A (110) slab of MgNi2Al [Fm-3m] (8.3-Å-thick slab) was studied in BLYP, where its near-Fermi-level density of states (DOS, window half-width ≈ 0.2 eV) equals 0.470 states/eV per atom.
Within r2SCAN meta-GGA, Rh4CoAl5 [P4/mmm] is found to have a near-Fermi-level density of states (DOS, window half-width ≈ 0.2 eV) of 0.225 states/eV per atom, a degree of spin polarisation around E_F of 17.67 % and a maximum atom-resolved spin moment of 0.724 Bohr magnetons.
A (001) slab of ZrIr2Si [Cmcm] (6.9-Å-thick slab) was studied in r2SCAN+SOC, where its near-Fermi-level density of states (DOS, window half-width ≈ 0.2 eV) equals 0.651 states/eV per atom.
Within HSE06 hybrid DFT, a (110) slab of Hf3MoRu2 [P4/mmm] (11.4-Å-thick slab) is found to have a near-Fermi-level density of states (DOS, window half-width ≈ 0.2 eV) of 0.644 states/eV per atom.
A (11-20) slab of AuIn2SnBi [P3m1] (6.8-Å-thick slab) was studied in r2SCAN meta-GGA, where its near-Fermi-level density of states (DOS, window half-width ≈ 0.2 eV) equals 0.377 states/eV per atom.
A two-dimensional structure of 2H-NbTe2 [P6_3/mmc] (layer number N = 1) was studied in HISS, where its near-Fermi-level density of states (DOS, window half-width ≈ 0.2 eV) equals 0.797 states/eV per atom.
A (110) slab of MgYCu2 [Fm-3m] (11.6-Å-thick slab) was studied in r2SCAN+D3(BJ)+SOC, where its near-Fermi-level density of states (DOS, window half-width ≈ 0.2 eV) equals 0.721 states/eV per atom.
A (110) slab of MnFe2Ga [Fm-3m] (6.0-Å-thick slab) was studied in DFT (PBEsol) (remark: not the ground state), where its near-Fermi-level density of states (DOS, window half-width ≈ 0.2 eV) equals 1.532 states/eV per atom, its degree of spin polarisation around E_F equals 12.06 % and its maximum atom-resolved spin moment equals 1.911 Bohr magnetons.
Within BEEF-vdW, a slab model of the (110) surface of NbRh2Al (t ≈ 8 Å, outermost Al atoms replaced with Cd) (remark: doubtful) is found to have a near-Fermi-level density of states (DOS, window half-width ≈ 0.2 eV) of 0.720 states/eV per atom.
Hf2O [Pnnm] was studied in DFT (PBEsol), where its near-Fermi-level density of states (DOS, window half-width ≈ 0.2 eV) equals 0.313 states/eV per atom.
Within rev-vdW-DF2, BaCa2Sn [Cmcm] is found to have a near-Fermi-level density of states (DOS, window half-width ≈ 0.2 eV) of 0.561 states/eV per atom.
ZrPdAg [P6_3/mmc] was studied in r2SCAN meta-GGA, where its near-Fermi-level density of states (DOS, window half-width ≈ 0.2 eV) equals 0.665 states/eV per atom.
Within DFT (PBEsol), a (11-20) slab of LaYZn2In2 [P-3m1] (9.3-Å-thick slab) is found to have a near-Fermi-level density of states (DOS, window half-width ≈ 0.2 eV) of 0.811 states/eV per atom.
The (101) surface of Ir2PdGa3 [P4/mmm] (8.4 Å film) was studied in HSE06 hybrid DFT, where its near-Fermi-level density of states (DOS, window half-width ≈ 0.2 eV) equals 0.239 states/eV per atom.
Within DFT (PBEsol), a slab model of the (110) surface of Sc2RuIr (t ≈ 9 Å, outermost Ir atoms replaced with Pt) is found to have a near-Fermi-level density of states (DOS, window half-width ≈ 0.2 eV) of 0.676 states/eV per atom.
Within EV93, a (110) slab of HfZrRuCo [F-43m] (4.5-Å-thick slab) is found to have a near-Fermi-level density of states (DOS, window half-width ≈ 0.2 eV) of 0.839 states/eV per atom, a degree of spin polarisation around E_F of -1.22 % and a maximum atom-resolved spin moment of 0.344 Bohr magnetons.
Within DFT (PBEsol), WNi2Cu [P4/mmm] is found to have a near-Fermi-level density of states (DOS, window half-width ≈ 0.2 eV) of 0.539 states/eV per atom, an average band velocity magnitude at E_F of 4.445 10⁵ m/s, a polycrystalline shear modulus in the Voigt-Reuss-Hill approximation of 94.42 GPa, a Hill Young's modulus E_H of 249.1 GPa, a C11 of 388.8 GPa and a C12 of 136.3 GPa.
Within r2SCAN+rVV10, Fe4Pt2Pd3 [C2/m] is found to have a near-Fermi-level density of states (DOS, window half-width ≈ 0.2 eV) of 0.645 states/eV per atom, a degree of spin polarisation around E_F of -64.94 % and a maximum atom-resolved spin moment of 3.352 Bohr magnetons.
The (100) surface of Pd2Au6Al [C2/m] (21.1 Å film) was studied in r2SCAN+SOC, where its near-Fermi-level density of states (DOS, window half-width ≈ 0.2 eV) equals 0.316 states/eV per atom.
A two-dimensional structure of NbTi2Mo2S10 [Cm] (2-layer-thick film) was studied in r2SCAN+D3(BJ), where its near-Fermi-level density of states (DOS, window half-width ≈ 0.2 eV) equals 0.498 states/eV per atom.
A (010) slab of SrZnGa2 [Cmcm] (10.6-Å-thick slab) was studied in HSE06 hybrid DFT (remark: doubtful), where its near-Fermi-level density of states (DOS, window half-width ≈ 0.2 eV) equals 0.280 states/eV per atom.
A slab model of the (010) surface of LaYIrGa (≈10-Å-thick layer, indices in the ordered crystal's lattice basis) was studied in DFT (PBEsol), where its near-Fermi-level density of states (DOS, window half-width ≈ 0.2 eV) equals 0.828 states/eV per atom.
The (110) surface of Ti3MoGa2 [P4/mmm] (11.3 Å film) was studied in r2SCAN+SOC, where its near-Fermi-level density of states (DOS, window half-width ≈ 0.2 eV) equals 0.837 states/eV per atom.
Within HISS+SOC, Nb2Au [P4/nmm] is found to have a near-Fermi-level density of states (DOS, window half-width ≈ 0.2 eV) of 0.563 states/eV per atom.
A (100) slab of Mg3Pt7 [C2/m] (20.8-Å-thick slab) was studied in TASK, where its near-Fermi-level density of states (DOS, window half-width ≈ 0.2 eV) equals 0.541 states/eV per atom.
The (001) surface of TiVGe [P4/nmm] (14.0 Å film) was studied in MVS, where its near-Fermi-level density of states (DOS, window half-width ≈ 0.2 eV) equals 0.781 states/eV per atom, its degree of spin polarisation around E_F equals 38.87 % and its maximum atom-resolved spin moment equals 0.727 Bohr magnetons.
Within DFT-LDA, CaLaSe2 [I4_1/amd] is found to have a near-Fermi-level density of states (DOS, window half-width ≈ 0.2 eV) of 0.421 states/eV per atom.
A (101) slab of HfVAu4 [P4/mmm] (9.6-Å-thick slab) was studied in r2SCAN meta-GGA, where its near-Fermi-level density of states (DOS, window half-width ≈ 0.2 eV) equals 0.592 states/eV per atom, its degree of spin polarisation around E_F equals 18.36 % and its maximum atom-resolved spin moment equals 2.474 Bohr magnetons.
A slab model of the (110) surface of PdAu8 (t_film ≈ 12 Å, surface ∥ parent {100}_cubic, outermost Au → Pt) was studied in HSE06 hybrid DFT, where its near-Fermi-level density of states (DOS, window half-width ≈ 0.2 eV) equals 0.437 states/eV per atom.
A (001) slab of MnRu3 [Pmmn] (9.2-Å-thick slab) was studied in DFT (PBEsol), where its near-Fermi-level density of states (DOS, window half-width ≈ 0.2 eV) equals 1.127 states/eV per atom.
Within r2SCAN meta-GGA, a (010) slab of Pd3CuGa2 [Ibam] (6.6-Å-thick slab) is found to have a near-Fermi-level density of states (DOS, window half-width ≈ 0.2 eV) of 0.314 states/eV per atom.
Within DFT (PBEsol), a slab model of the (100) surface of Ta5Ga3 (t ≈ 10 Å, outermost Ga atoms replaced with Ge) is found to have a near-Fermi-level density of states (DOS, window half-width ≈ 0.2 eV) of 0.710 states/eV per atom.